Within r²SCAN, Mo substituting for Al at the Σ5 (310)[001] symmetric tilt grain boundary in θ-CuAl2 (1.1 solutes per nm² of boundary) (remark: may include another fault beside the boundary) is found to have a shortest Mo-Al distance of 2.60 Å, a shortest Mo-Cu distance of 2.73 Å and an expansion normal to the boundary, relative to the clean one of 0.01 Å.